First-principles data

olivine-type CaYGaO4 (space group Pnma) | DD-RSH-CAM with spin-orbit coupling | computed DD-RSH-CAM direct–fundamental gap difference Eg,dir − Eg 0.00 eV
HfZrMo4 (space group F-43m) | r²SCAN with the coupling to phonons | electronic heat capacity coefficient γel (r2SCAN functional) 8.86 mJ/(mol K²)
orthorhombic La2PtCu3 (space group Fmmm, #69) | r2SCAN | ρ_calc 8.71 g/cm^3 | energy above the convex hull of competing phases 26 meV atom⁻¹ | cohesion energy 4.71 eV/atom | N(EF) 0.78 per eV per atom
Na4TiO4 (space group P-1), (101) surface | r2SCAN | surface energy γ 0.64 J m-2
monoclinic P2H (space group C2/m, #12) | optB88-vdW | average volume per atom 17.1 Å3/atom
orthorhombic Mo2Si (space group Fddd, #70) | r²SCAN with the coupling to phonons | γ (r2SCAN, with SOC correction if any) 4.98 mJ/(mol K²)
monoclinic Ca2CuIn3 (space group Cm, #8) | r2SCAN | r2SCAN square-wire resistivity ρ (w = 8 nm, T = 300 K, any SOC correction included) 41.0 μΩ-cm | electron transport relaxation time τtr at 300 K (Drude model, r2SCAN, incl. any SOC correction) 10.8 fs | phonon-limited resistivity at 77 K from the Ziman formula (r2SCAN, including any spin-orbit correction) 5.68 μΩ-cm | plasma energy ħω_p calculated with r2SCAN, including any SOC shift 4.00 eV | temperature coefficient of the phonon-limited resistivity at 300 K (r2SCAN, with any spin-orbit correction) 0.347 % per K | maximum-to-minimum directional resistivity ratio from r2SCAN with any spin-orbit coupling correction 1.72
Pr2MgGeO6 (space group R-3) | Boltzmann equation in r²SCAN | fraction of the phonon thermal conductivity carried by interband tunneling at 300 K (r2SCAN BTE) 15.00 % | lattice thermal conductivity anisotropy ratio κ_max/κ_min at 300 K (BTE, r2SCAN) 1.42 | lowest directional κL at 300 K (r2SCAN, phonon BTE) 2.30 W/mK | r2SCAN Boltzmann-equation mean phonon linewidth relative to frequency at 300 K 3.60 % | direction-averaged lattice contribution to the thermal conductivity at 300 K from Boltzmann transport theory at the r2SCAN level 2.62 W/mK | r²SCAN κl,avg at T = 300 K and grain size d = 20 nm 1.89 W/mK
tetragonal Hg8In (space group I4/mmm, #139), (001) slab | r²SCAN+rVV10 (remark: perhaps lowered by a distortion) | surface energy γ 0.50 J m-2
CsPd2Sb (space group Pmmn) | r²SCAN+rVV10 | formation energy -0.48 eV/atom
Sn2Te2Se (space group R-3m) | r²SCAN+rVV10 | formation energy -0.30 eV/atom
YScO3 (space group Pnma) | HSE06 | computed smallest valence-to-conduction band separation at the same k-point 6.37 eV | computed Eg^SOC 6.37 eV | ρ_calc 4.95 g/cm^3 | energy above the convex hull of competing phases 30 meV atom⁻¹ [experimental value: density = 4.931 g/cm³ (perovskite, from unit-cell volume); YScO3 (phase not stated): band gap = 5.8 eV (film, co-sputtered on Ge)]
tetragonal CsSH (space group I4/m, #87) | PBEsol, with HSE06's band energies | weighted electron mobility μ(m*_DOS/me)^(3/2) 10 cm²/(V s) | μe ∥ c in a uniaxial crystal 8 cm²/(V s)
monoclinic ordered Bi2Te0.5S2.5 (space group C2/m, #12) | r²SCAN, of the electrons alone, at long wavelengths | optical birefringence 1.064 | refraction index 4.178
wurtzite-derived ZnTiN2, (110) slab | r2SCAN | surface energy γ 1.67 J m-2
monoclinic Ca2Hf3O8 (space group C2/m, #12) | HSE06 | computed smallest valence-to-conduction band separation at the same k-point 5.96 eV | computed Eg^SOC 5.82 eV
rhombohedral KHoO2 (space group R-3m, #166) | the Bethe-Salpeter equation for an X-ray absorption spectrum (on r²SCAN's bands) | X-ray absorption cross section at the first maximum of the oxygen K edge from the Bethe–Salpeter equation 2.19 Mb
orthorhombic InAl2N3 (space group Cmc2_1, #36) | r²SCAN, without spin-orbit coupling, over all directions | electron effective mass 0.29 m₀
orthorhombic La2Ni2Ag (space group Cmmm, #65), (010) slab, without spin polarization | r2SCAN | surface energy γ 0.82 J m-2
La3Al5O12 garnet | r2SCAN | maximum directional lattice thermal conductivity at 300 K from the Boltzmann transport equation with r2SCAN 7.77 W/mK
orthorhombic YZr2N2 (space group Immm, #71) | r2SCAN | average volume per atom 16.0 Å3/atom
PrThPd6 (space group Fm-3m) | r2SCAN | modulus of rigidity 60 GPa | Young's modulus of elasticity 158 GPa
NaCl-type MgSe | Boltzmann equation in r²SCAN | relative coherence contribution to the lattice thermal conductivity at 300 K (r2SCAN) 1.02 % | lattice thermal conductivity anisotropy ratio κ_max/κ_min at 300 K (BTE, r2SCAN) 1.00 | lowest directional κL at 300 K (r2SCAN, phonon BTE) 10.68 W/mK | mean relative phonon linewidth at 300 K (r2SCAN) 3.2 % | direction-averaged lattice contribution to the thermal conductivity at 300 K from Boltzmann transport theory at the r2SCAN level 10.68 W/mK
AgCl2 (space group C2/m) | r²SCAN+rVV10 | formation energy -0.57 eV/atom
monoclinic SnSi2O6 (space group C2/c, #15) | r2SCAN | ρ_calc 4.12 g/cm^3 | energy above the convex hull of competing phases 52 meV atom⁻¹ | cohesion energy 5.88 eV/atom
orthorhombic MnPd4 (space group Cmmm, #65), (001) slab | r2SCAN | surface energy γ 1.73 J m-2
CaCoTi(PO4)3 (space group R3c) | r²SCAN+U (remark: without scattering by spins) | lattice thermal conductivity along the a axis at 300 K from the Boltzmann transport equation with r2SCAN+U 1.88 W/mK | lattice thermal conductivity along the b axis at 300 K (BTE, r2SCAN+U) 1.88 W/mK | c-axis lattice thermal conductivity at 300 K from the Boltzmann transport equation with r2SCAN+U 1.83 W/mK | largest principal value of the r2SCAN+U BTE lattice thermal conductivity tensor at 300 K 1.88 W/mK | average lattice thermal conductivity of the isotopically pure crystal at 300 K (BTE, r2SCAN+U) 1.86 W/mK
tetragonal ordered Hg0.4Cd0.4Zn0.2Te (space group I-4m2, #119) | r²SCAN with the gap of HSE06, with independent particles | n_max at 1550 nm 3.29
PrPdGa3 (space group I-4m2) | r2SCAN | width of the spectral range with hyperbolic behavior 0.00 eV | CIELAB chroma C*ab 2 | lightness in CIE L*a*b* colour space 75 | a* (+ red, − green) 0.00 | color coordinate b* -2 | minimum principal-axis plasma energy ħω_p,min 4.91 eV
orthorhombic K2SiAs2 (space group Ibam, #72) | a fit to the RPA's screening (on r²SCAN's bands) | range-separation parameter 1.11 Å⁻¹
Cu2CdSiSeS3 (space group Cm), (11-2) surface | r2SCAN | surface energy γ 0.53 J m-2
PdCd2In (space group P63cm), no spin | r2SCAN | average volume per atom 20.2 Å3/atom